According to r2SCAN shifted to the HSE06 gap, calciotantite (CaTa4O11) has a refractive index in the long-wavelength limit of 2.08, an ε_∞ of 4.34, an optical constant n at 589 nm of 2.13, a long-wavelength birefringence of 0.060, a refractive-index anisotropy at 589 nm of 0.068 and a V-number of 30.
According to r2SCAN+U shifted to the HSE06 gap, Ca2MgMn2O8·2H2O (No. 2) has a refractive index in the long-wavelength limit of 1.93, an ε_∞ of 3.71, an optical constant n at 589 nm of 1.98, a long-wavelength birefringence of 0.122, a refractive-index anisotropy at 589 nm of 0.140 and a V-number of 21.